Calculated properties

Compound, Symmetry, Case, Theory, Remark, N↑ − N↓ in the atom's Voronoi cell [electrons]
HfSiO4, I41/amd, "interstitial H, charge 0, spin 1/2, about C2 symmetry, nucleus: Si with 4 O at 1.63 to 1.64 Å, 1.91 Å from the atom with the most spin, mean of 2 alike", PBEsol on HSE06 geometries, this charge is never the stable one, 0.006